DFT results

Task: estimate the LDA result for PbMg4SeTe4 (I4/mmm) (remark: doubtful: it includes the strain energy of another functional's geometry).
Answer: ΔE_f -0.77 eV per atom

Task: estimate the SOGGA result for SnPb3S8 (P422) (remark: doubtful: it includes the strain energy of another functional's geometry).
Answer: ΔE_f -0.31 eV per atom

Task: estimate the PET-OMAD-S (machine-learned potential) result for RbBC (P63/mmc).
Answer: ΔE_f 0.35 eV per atom

Task: estimate the HSE result for CrWCl5F (P1) (remark: not the ground state; doubtful: it includes the strain energy of another functional's geometry).
Answer: ΔE_f -1.20 eV per atom

Task: estimate the optB88-vdW result for Ge2CN4 (Aea2).
Answer: ΔE_f 0.09 eV per atom

Task: estimate the rev-vdW-DF2 result for Rh2Sn3Pb (Fmm2) (remark: doubtful: it includes the strain energy of another functional's geometry).
Answer: ΔE_f -0.15 eV per atom

Q: What does r²SCAN give for W2Mo3C5 (P-6m2)?
A: The ΔE_f is -0.22 eV per atom.

Task: estimate the LDA+SOC result for Mg2TaN3 (C2/c) (remark: doubtful: it includes the strain energy of another functional's geometry).
Answer: ΔE_f -1.40 eV per atom